Formula & Symmetry & Case & Method & Result \\
\hline
1T-zirconium disulphide & P$\bar{3}$m1 & arsenic substituting for sulfur (As$_\text{S}$) & the study of a defect (r2SCAN+rVV10, against HSE06's band edges) & E$_{form}$ (mid-gap Fermi level, growth conditions favoring the defect) 1.64 eV \\
matlockite-type BaClF & P4/nmm & interstitial H & the study of a defect (r2SCAN+rVV10, against HSE06's band edges) & E$_{form}$ (mid-gap Fermi level, growth conditions favoring the defect) 1.98 eV \\
zinc-blende BP & F-43m & Sb on P's site & the study of a defect (r2SCAN, against HSE06's band edges) & E$_{form}$ (mid-gap Fermi level, growth conditions favoring the defect) 1.99 eV \\
2H-WS2 & P63/mmc & Zr on W's site & the study of a defect (r2SCAN+rVV10, against HSE06's band edges) & E$_{form}$ (mid-gap Fermi level, growth conditions favoring the defect) 1.14 eV \\
stannite SnHgCu$_{2}$Se$_{4}$ & - & sulfur in an interstitial position (S$_\text{i}$) & the study of a defect (r2SCAN, against HSE06's band edges) & E$_{form}$ (mid-gap Fermi level, growth conditions favoring the defect) 1.97 eV; ΔE$_{f}$ of the interstitial (E$_{F}$ at mid-gap, μ of the pure element) 1.44 eV \\
zinc-blende cadmium monosulfide & F$\bar{4}$3m & sodium in an interstitial position (Na$_\text{i}$) & the study of a defect (r2SCAN, against HSE06's band edges) & E$_{form}$ (mid-gap Fermi level, growth conditions favoring the defect) 0.08 eV; ΔE$_{f}$ of the interstitial (E$_{F}$ at mid-gap, μ of the pure element) -1.13 eV \\
AlZnPSe & R3m & germanium substituting for phosphorus (Ge$_\text{P}$) & the study of a defect (r2SCAN, against HSE06's band edges, with one trapped carrier's self-interaction removed) & E$_{form}$ (mid-gap Fermi level, growth conditions favoring the defect) 0.78 eV \\
CaFe2O4-type strontium indium oxide & - & cobalt substituting for indium (Co$_\text{In}$) & the study of a defect (r2SCAN, against HSE06's band edges) & E$_{form}$ (mid-gap Fermi level, growth conditions favoring the defect) 1.06 eV \\